Simulation summary

Within r2SCAN meta-GGA, CoPdNi$_{4}$ (P4mm) is found to have a lattice constant a of 2.541 angstrom, a lattice parameter c of 10.59 angstrom, a density of 9.725 g cm⁻³, an average nearest-neighbor distance of 2.468 angstrom and a mean interatomic distance between cobalt and its 12 nearest neighbouring atoms of 2.549 angstrom.